Simulation summary

Calculations on the (11-20) surface of CoPtCu [P3m1] (4.0 Å film) with EAM (force field) yield a γ<sub>surf</sub> of 2.50 J m-2.